Calculations on TaSmRa2O6 (Fm-3m) with r²SCAN (remark: without LO-TO splitting) yield an ω_max(Γ) of 803 cm-1.
With r²SCAN, we obtain for Ba4Sb2O (I4mm) (remark: without LO-TO splitting) an ω_max(Γ) of 219 cm-1.
Calculations on lanthanum tungsten nitride (R3c) with r²SCAN (remark: without LO-TO splitting) yield an ω_max(Γ) of 983 cm-1.
With r²SCAN+rVV10, we obtain for NbMoO5Cl (Pm) (remark: without LO-TO splitting) an ω_max(Γ) of 1031 cm-1.
Calculations on calcium pyrovanadate (C2/m) with r²SCAN (remark: without LO-TO splitting) yield an ω_max(Γ) of 934 cm-1.
With r²SCAN, we obtain for NaRbSiO3 (Aea2) (remark: without LO-TO splitting) an ω_max(Γ) of 1048 cm-1.
Calculations on SrBa3N2F2 (Cm) with r²SCAN (remark: without LO-TO splitting) yield an ω_max(Γ) of 409 cm-1.
Calculations on VScSr2O6 (C2/m) with r²SCAN (remark: without LO-TO splitting) yield an ω_max(Γ) of 816 cm-1.